Calculated properties

crystal & space group & case & functional & remark & result \\
\hline
Ga2GeTe & I-42d, tetragonal & Vac_Te center & the study of a defect (r2SCAN+rVV10, against HSE06's band edges) & - & energy of formation of the defect with the Fermi energy at the gap centre, in the growth limit that favours it 2.44 eV \\
YHf2N3 & P-3m1, trigonal & - & r²SCAN & - & fully quasi-harmonic mean linear thermal expansivity at T = 300 K computed with r2SCAN 6.9 ppm/°C; absolute ratio of negative- to positive-Grüneisen mode contributions to thermal expansion at 300 K, calculated with r²SCAN 0.00 % \\
Ba2Pd3P3 & Immm, orthorhombic & - & r²SCAN & - & magnetic moment 0.0 μ_B/atom \\
LaIr2Ge2 & P4/nmm & - & r2SCAN+rVV10 & - & ΔHf -0.9 eV/atom \\
B20 RuGe & P213, cubic & - & r²SCAN & - & density ρ 10.08 g/cm^3; ΔE vs. competing phases 8 meV atom⁻¹; cohesive energy per atom 5.34 eV/atom \\
CsCl-type ScPd & - & - & r2SCAN with the RPA's correction & - & mean energy of a vacancy set including the random-phase approximation correction 1.42 eV \\
BaLaCuS3 & Pnma, orthorhombic & - & r²SCAN & - & bulk modulus 65 GPa \\
Na6In5SnSb6 & P31m, trigonal & - & r²SCAN & - & average volume per atom 32 Å3/atom \\
LiCaN & Pnma, orthorhombic & - & G₀W₀@r2SCAN & - & calculated Eg^dir (G0W0+SOC) 2.62 eV; calculated minimum direct gap minus fundamental gap from G0W0 with spin-orbit coupling 0.00 eV \\
Li3Cr2VO6 & C2/m, monoclinic & (20-1) face & r²SCAN & - & adsorption energy E_ads of CO on a surface metal or metalloid cation -0.44 eV \\
NbRhGe & Pnma, orthorhombic & (210) face & r2SCAN+rVV10 & - & E_surf 2.3 J/m^2 \\
CoIn16Si15O48 & P312, trigonal & - & HSE06 & the magnetic order is undecided & largest atom-resolved magnetic moment 0.92 μ_B; magnetisation μ0M 0.01 T \\
PdHf14ZrO32 & P1, triclinic & - & r²SCAN & - & density ρ 9.63 g/cm^3; ΔE vs. competing phases 20 meV atom⁻¹; cohesive energy per atom 7.52 eV/atom \\
LiBa2ScO4 & P4/mmm, tetragonal & - & r²SCAN & - & ΔHf -2.9 eV/atom \\
Cu3PdO6 & P2/m, monoclinic & - & r²SCAN & - & density ρ 6.48 g/cm^3; ΔE vs. competing phases 53 meV atom⁻¹; cohesive energy per atom 3.84 eV/atom; DOS at the Fermi level 0.24 per eV per atom \\
GaAlO3 & Pna21, orthorhombic & - & HSE06 & - & ΔHf -2.5 eV/atom \\